First-principles data

Within r²SCAN+rVV10, 4-atom Co cluster on α-SiO$_2$(101) (cristobalite) with a surface Cl density of 4.9 nm⁻² (remark: this method missed its lab check; reactions weren't searched for, so a lower one may exist) is found to have an energy of the surface-bond-breaking configuration relative to the lowest-energy intact configuration of -3.66 eV.

a 3-atom Ta cluster on bare β-Si3N4(0001) was studied in r²SCAN+rVV10 (remark: the surface is metastable, as it has a lower form; this method missed its lab check; reactions weren't searched for, so a lower one may exist), where its energy of the surface-bond-breaking configuration relative to the lowest-energy intact configuration equals -0.28 eV.